gaseous SiF3Br, name: bromotrifluorosilane | ωB97M-V//ωB97X-D3(BJ) | Br 4p character of the orbital vacated on vertical ionization: 93 % | √⟨r²⟩ of the orbital emptied upon vertical ionization: 1.3 Å
gaseous RuBr(CO)3, name: bromotricarbonylruthenium | ωB97M-V//ωB97X-D3(BJ) | Br 4p character of the orbital vacated on vertical ionization: 49 % | Ru 4d character of the orbital vacated on vertical ionization: 38 % | O 2p character of the orbital vacated on vertical ionization: 6 % | C 2p character of the orbital vacated on vertical ionization: 6 % | √⟨r²⟩ of the orbital emptied upon vertical ionization: 2.0 Å
gaseous TiOBr2, name: dibromooxotitanium | ωB97M-V//ωB97X-D3(BJ) | Br 4p character of the orbital vacated on vertical ionization: 93 % | O 2p character of the orbital vacated on vertical ionization: 7 % | √⟨r²⟩ of the orbital emptied upon vertical ionization: 2.3 Å
gaseous AlBr3(NCMe), name: (acetonitrile)tribromoaluminium | ωB97M-V//ωB97X-D3(BJ) | Br 4p character of the orbital vacated on vertical ionization: 100 % | √⟨r²⟩ of the orbital emptied upon vertical ionization: 2.5 Å
gaseous SnBr2, name: tin dibromide | ωB97M-V//ωB97X-D3(BJ) | Br 4p character of the orbital vacated on vertical ionization: 57 % | Sn 5s character of the orbital vacated on vertical ionization: 23 % | Sn 5p character of the orbital vacated on vertical ionization: 17 % | √⟨r²⟩ of the orbital emptied upon vertical ionization: 2.3 Å
gaseous GaClBr2, name: dibromochlorogallium | ωB97M-V//ωB97X-D3(BJ) | Br 4p character of the orbital vacated on vertical ionization: 98 % | √⟨r²⟩ of the orbital emptied upon vertical ionization: 2.3 Å
gaseous ScCl2Br, name: bromodichloroscandium | ωB97M-V//ωB97X-D3(BJ) | Br 4p character of the orbital vacated on vertical ionization: 84 % | Cl 3p character of the orbital vacated on vertical ionization: 13 % | √⟨r²⟩ of the orbital emptied upon vertical ionization: 1.8 Å
gaseous PH2Br, name: bromophosphine | ωB97M-V//ωB97X-D3(BJ) | Br 4p character of the orbital vacated on vertical ionization: 52 % | P 3p character of the orbital vacated on vertical ionization: 33 % | P 3s character of the orbital vacated on vertical ionization: 9 % | H 1s character of the orbital vacated on vertical ionization: 6 % | √⟨r²⟩ of the orbital emptied upon vertical ionization: 1.8 Å
gaseous SiCl2Br2, name: dibromodichlorosilane | ωB97M-V//ωB97X-D3(BJ) | Br 4p character of the orbital vacated on vertical ionization: 94 % | Cl 3p character of the orbital vacated on vertical ionization: 5 % | √⟨r²⟩ of the orbital emptied upon vertical ionization: 2.2 Å
gaseous GeOBr, name: bromooxogermanium | ωB97M-V//ωB97X-D3(BJ) (remark: spin-contaminated) | Br 4p character of the orbital vacated on vertical ionization: 38 % | Ge 4s character of the orbital vacated on vertical ionization: 28 % | Ge 4p character of the orbital vacated on vertical ionization: 18 % | O 2p character of the orbital vacated on vertical ionization: 12 % | √⟨r²⟩ of the orbital emptied upon vertical ionization: 1.9 Å
gaseous SnMeBr3, name: tribromo(methyl)tin | ωB97M-V//ωB97X-D3(BJ) | Br 4p character of the orbital vacated on vertical ionization: 69 % | C 2p character of the orbital vacated on vertical ionization: 25 % | √⟨r²⟩ of the orbital emptied upon vertical ionization: 2.5 Å
gaseous [GaBr3]2, name: gallium tribromide dimer | ωB97M-V//ωB97X-D3(BJ) | Br 4p character of the orbital vacated on vertical ionization: 99 % | √⟨r²⟩ of the orbital emptied upon vertical ionization: 2.4 Å
gaseous SiClBr2, name: dibromochlorosilyl radical | ωB97M-V//ωB97X-D3(BJ) | Br 4p character of the orbital vacated on vertical ionization: 31 % | Si 3p character of the orbital vacated on vertical ionization: 30 % | Si 3s character of the orbital vacated on vertical ionization: 23 % | Cl 3p character of the orbital vacated on vertical ionization: 12 % | portion of the vertically ionised orbital falling outside the shells occupied in the free atoms: 4 % | √⟨r²⟩ of the orbital emptied upon vertical ionization: 2.0 Å
gaseous MgBr2, name: magnesium dibromide | ωB97M-V//ωB97X-D3(BJ) | Br 4p character of the orbital vacated on vertical ionization: 99 % | √⟨r²⟩ of the orbital emptied upon vertical ionization: 2.6 Å